{"formula": "Mn at the Σ3 (111)[1-10] STGB in bcc Mo", "case": "solute in place of Mo, solute density per area 1.45 nm⁻²", "xc": "LDA + Landauer transport", "remark": "the same calculation in r2SCAN missed its lab check on pure metals' clean boundaries; what a magnetic solute adds depends strongly on the functional; the functionals differ on the solute's moment; may not be converged; its magnetic state is unsure", "additional specific resistance due to the solute [fΩ m²]": -0.001, "specific resistance [fΩ m²]": 0.757, "electron reflection coefficient R (mean) [%]": 49.0, "Landauer conductance per unit cross-sectional area [×10¹⁵ S/m²]": 0.6474}